HSE06 on r2SCAN geometries gives an In atom (neighbours O at 2.04, 2.06, 2.07 and 2.08 Å; nearest metal Ga at 2.93 Å; 2.25 Å from the defect) at an O vacancy (charge +1; the missing O was bonded to 3 In; nearest metals In at 2.0 Å, In at 2.2 Å, In at 2.3 Å, In at 3.1 Å and In at 3.6 Å) in In-Ga-Zn oxide (amorphous, 10:1:1 metal atomic ratio) (remark: a learned potential made the glass; it may ionize in a larger cell; this form is never the stable one in HSE06) a net s spin on the atom (in its PAW sphere) of 0.014 electrons, a net p spin on the atom (in its PAW sphere) of 0.014 electrons and a net d spin on the atom (in its PAW sphere) of 0.007 electrons.
B2GP-PLYP-D3(BJ)//ωB97X-D3(BJ) gives gaseous ReO2H (name: hydridodioxorhenium) (remark: the singlet is spin-contaminated, so the true gap may differ much; a ground state's spin is unsure) an electronic energy of the singlet relative to the triplet of 0.11 eV.
PBEsol + Boltzmann transport with a constant mean free path gives HfMoP in P-62m (r²SCAN geometry) (remark: the same calculation in r2SCAN missed its lab check; the mean Hall coefficient's sign depends on the scattering that is assumed; so anisotropic that a polycrystal's value can lie far from the mean) an ordinary weak-field Hall coefficient at 295 K (negative if electron-like) (field along a) of 6.77 ×10⁻¹⁰ m³/C, an ordinary weak-field Hall coefficient at 295 K (negative if electron-like) (field along c) of -1.29 ×10⁻¹⁰ m³/C and an ordinary weak-field Hall coefficient at 295 K (negative if electron-like) (averaged over directions) of 4.09 ×10⁻¹⁰ m³/C.
GGA-PBEsol gives Cl at the Σ3 (112)[1-10] coherent twin boundary in bcc Mo (solute coverage 1.37 atoms/nm²) (remark: the same calculation in r2SCAN missed its lab check) a segregation energy from its most stable site in bulk Mo (negative if bound) (most stable site) of -0.50 eV.
r²SCAN predicts that an O atom (bonded to 1 In and 2 Zn at 1.85 to 2.03 Å) in a-InGaZnO$_4$ (low density, 5.53 g/cc) (quenched sample no. 4, free of defects) (remark: such values missed their lab check; a learned potential made the glass) has a quadrupole coupling C_Q of ¹⁷O of 4.94 MHz and a field-gradient asymmetry η of 0.22.
HSE06 gives the fluorine-on-oxygen substitutional defect in amorphous indium-gallium-zinc oxide (In:Ga:Zn molar ratio of 4:1:1) (replacing O that was bonded to In at 2.12, 2.15, 2.17 and 2.20 Å, Fermi energy at the conduction band edge, with respect to ½F$_2$ and ½O$_2$) (remark: a learned potential made the glass; not checked against measurements; one site in one model; includes a lasting rearrangement of the glass) a formation energy (charge -1) of 1.14 eV.
PBEsol on HSE06 geometries predicts that the mean line of the regular O atoms inside the amorphous SiO2 on the channel's upper face in a stack of Hf$_{0.5}$Zr$_{0.5}$O$_2$/SiO$_2$ bilayer on (001) silicon (remark: one small model of the interface) has a standard deviation over atoms of the initial-state O 1s shift of 0.16 eV.
PBEsol on r2SCAN geometries gives aluminum interstitial in amorphous Si$_4$O$_5$N$_2$ (charge state +2, E$_F$ at midgap, averaged over the lowest-energy site of each cell) (remark: not checked against measurements; a learned potential made the glass; charge or spin leaves the guest in some cells) a solution energy (against bulk Al) of 2.20 eV and a solution energy (against a free Al atom) of -1.61 eV.
PBEsol ΔSCF on r2SCAN+rVV10 geometries gives an O atom (in CO; bonded to C, and to 2 W of the surface) of reacted W(CO)6 (split into C5O5W (on W) and CO (on W)) on bare W(110) surface (at a coverage of 0.88/nm²) (remark: its lab check passed, but had no case like this; other products may be lower) a core-level O 1s binding energy (from the Fermi level, calibrated to one measured line) of 532.04 eV.
transition-state theory on r2SCAN+rVV10 gives the etch step *TiF3 + *F → TiF4(g) (the Ti is an adatom, and takes F from the terrace) on Ti(0001) with a terrace F density of 0.8 per nm² (surface unit cell of 1.19 nm²) (remark: not checked against measurements; a higher saddle may lie on the way; r2SCAN+rVV10's magnetism here may be an artefact; the products lie above the transition state) a log10 of the rate constant of crossing the barrier in s⁻¹ (25 °C) of 3.1, a log10 of the rate constant of crossing the barrier in s⁻¹ (250 °C) of 7.4 and a log10 of the rate constant of crossing the barrier in s⁻¹ (600 °C) of 9.6.
optB88-vdW//r2SCAN+rVV10 gives MoCl5 adsorbed on a full inhibitor layer of aniline (bound by aniline → C6H6N* + H*; 1.7 per nm²), less one molecule per cell, on bare noncrystalline HfO$_2$ (1.19 nm² surface unit cell) (remark: not checked against measurements; includes a rearrangement of the surface; one patch of a glass that a learned potential made; the reference layer relaxed to a lower form) a molecular adsorption energy (negative if bound) of -2.84 eV.
DLPNO-CCSD(T)/CBS//B3LYP-D4 plus ωB97M-V/SMD solvation with no outer waters predicts that [RhCl(H2O)5]²⁺ + Cl⁻ = [RhCl2(H2O)4]⁺ + H2O in aqueous solution (remark: the same calculation in ωB97M-V/SMD missed its lab check; the method's mean absolute error on like measurements is 9.5 log units) has a log10 of the binding constant at 25 °C of 15.8.
r2SCAN-D4/SMD//B3LYP-D4 with no outer waters predicts that the aqueous equilibrium [Ti(OH)4(H2O)2] + C5H2F6O2 ⇌ [Ti(C5HF6O2)(OH)3(H2O)] + 2 H2O (ligand, in any protonation state: hexafluoroacetylacetonate) (remark: not checked against measurements, and ωB97M-V/SMD's mean absolute error on binding constants is 8.1 log units) has a log10 of the equilibrium constant at 25 °C of 11.1.
RPBE//rev-vdW-DF2 predicts that NbCl5 in C2/m (remark: not checked against measurements; has imaginary modes) has a harmonic free energy of formation at 200 °C (from solid Nb and Cl2 gas at 1 bar) of -0.883 eV/atom, a harmonic free energy of formation at 300 °C (from solid Nb and Cl2 gas at 1 bar) of -0.821 eV/atom and a harmonic free energy of formation at 400 °C (from solid Nb and Cl2 gas at 1 bar) of -0.759 eV/atom.
HSE06 on r2SCAN geometries predicts that an O atom (bonded to 1 In, 1 Ga and 1 Zn at 1.87 to 2.08 Å) in In-Ga-Zn oxide (amorphous, 2:3:1 metal atomic ratio) (quenched sample no. 2, free of defects) (remark: such values missed their lab check; a learned potential made the glass) has a quadrupole coupling C_Q of ¹⁷O of 5.39 MHz.
HSE06 gives an O vacancy close to the o-Hf$_{0.5}$Zr$_{0.5}$O$_2$(100)/a-SiO$_2$ heterointerface (0.4 Å into orthorhombic Hf$_{0.5}$Zr$_{0.5}$O$_2$ from interface 2, site bonded to 1 Hf + 1 Zr) (remark: one site in one model; a metastable level; this method missed its lab check) a transition level above valence band of orthorhombic Hf0.5Zr0.5O2 (+2/+1) of 4.66 eV, a transition level below conduction band of orthorhombic Hf0.5Zr0.5O2 (+2/+1) of 0.90 eV, a transition level above valence band of amorphous SiO2 (+2/+1) of 5.11 eV, a transition level below conduction band of amorphous SiO2 (+2/+1) of 2.36 eV, a transition level above valence band of orthorhombic Hf0.5Zr0.5O2 (+1/0) of 4.52 eV and a transition level below conduction band of orthorhombic Hf0.5Zr0.5O2 (+1/0) of 1.04 eV.
r2SCAN-D4//ωB97X-D3(BJ) predicts that gaseous AlOBr (name: bromooxoaluminium) (remark: not checked against measurements) has a vertical ionization energy of 10.02 eV, an adiabatic ionization energy of 9.75 eV, a vertical electron affinity of 1.07 eV, an adiabatic electron affinity of 1.86 eV and an anion vertical detachment energy of 2.65 eV.
r2SCAN ΔSCF predicts that an O atom (bonded to 2 Hf at 2.03 to 2.08 Å and 1 W at 2.04 Å; 2.1 Å into the orthorhombic Hf0.5Zr0.5O2 from the electrode's outer plane that the polarization points towards) in a stack of orthorhombic Hf0.5Zr0.5O2 between W(001) electrodes (remark: atoms' shifts narrowly missed their lab check; one small model of the interface; the oxide's binding energies are probably too high) has a core-level O 1s binding energy (from the Fermi level, calibrated to one measured line) of 530.93 eV.
HSE06 gives a $\mathrm{O_{i}}$ center in gallium nitride (charge -1, spin 1/2, about Cs symmetry, nucleus: N with 4 Ga at 1.83 to 2.27 Å and 1 O at 2.10 Å, with the most spin) (remark: this charge is never the stable one) an isotropic ¹⁴N hyperfine coupling a of 25.4 MHz, an axial ¹⁴N hyperfine coupling b (A∥ = a + 2b) of 32.2 MHz, a quadrupole coupling eQVzz/h of ¹⁴N of 3.15 MHz, a field-gradient asymmetry η of 0.07, a net spin on the atom (in its Voronoi cell) of 0.609 electrons and a net s spin on the atom (in its PAW sphere) of 0.017 electrons.
r2SCAN+rVV10 predicts that one NH3 molecule in amorphous silicon nitride with 20 at.% incorporated H (SiN:H, simulated as Si$_{44}$N$_{62}$H$_{26}$) (at one cell's bottleneck, in a ring of 9 Si and 9 N atoms, centred 1.7 Å from the nearest atom of the undisturbed glass, closest contact N to H 1.66 Å, at the transition state) (remark: the glass is a bond-switching model; for the intact gas, which may also react with the glass) has a Bader charge of the molecule of 0.03 e, a longest bond length in the molecule of 1.020 Å, a largest displacement of an atom of the glass of 0.91 Å and a strain energy of the glass of 0.59 eV.
transition-state theory on r2SCAN+rVV10 predicts that the reaction Ru(EtCp)2 → C14H17Ru* + H* (by C-H scission, on the surface's metal atoms; Ru(EtCp)2 = bis(ethylcyclopentadienyl)ruthenium) at a full inhibitor layer of hexamethyldisilazane (bound by SiMe3(NHSiMe3) → Si2C6H18N* + ½ H2; 1.7 per nm²), less one molecule per cell, on pristine (100) surface of TiN (1.78 nm² supercell, gas pressure 10 Pa) (remark: not checked against measurements; from a constrained structure, not a true saddle; its electronic state is in doubt; other bonds change too; with estimated vibrations) has a log10 of the reverse rate constant in s⁻¹ (250 °C) of 12.2.
r²SCAN gives a Zn atom (bonded to 3 O; 1.51 Å from the defect) at an O vacancy (charge 0; the missing O was bonded to 1 In, 1 Ga and 1 Zn; nearest metals Zn at 1.5 Å, Ga at 1.6 Å, In at 2.5 Å, Ga at 3.1 Å and Ga at 3.1 Å) in In-Ga-Zn oxide (amorphous, 1:3:2 metal atomic ratio) (remark: not checked against measurements; a learned potential made the glass; with the core hole its sign may differ) an initial-state Zn 1s binding-energy shift (relative to its element's mean in the defect-free film) of 0.93 eV and an initial-state Zn 1s binding-energy shift (relative to the same atom without the defect) of 0.27 eV.
LDA gives Ca-substituted wurtzite Al$_{0.75}$Sc$_{0.25}$N, 6.25% on cation sites, with 2.08% of N sites vacant to compensate (zero stress, single Al$_{33}$Sc$_{12}$Ca$_3$N$_{47}$ SQS, monodomain state) (remark: not checked against measurements) an elastic constant C11 of 271 GPa, an elastic constant C12 of 141 GPa, an elastic constant C13 of 122 GPa, an elastic constant C33 of 201 GPa and an elastic constant C44 of 95 GPa.
scalar-relativistic MP2 predicts that an isolated pair of neutral Be and W atoms (lowest electronic state found, head-on collision, by centre-of-mass energy) (remark: not checked against measurements; lacks spin-orbit coupling, which matters here) has a distance of closest approach (at 1 eV) of 1.736 Å, a distance of closest approach (at 3 eV) of 1.588 Å, a distance of closest approach (at 10 eV) of 1.302 Å, a distance of closest approach (at 30 eV) of 1.038 Å and a distance of closest approach (at 100 eV) of 0.790 Å.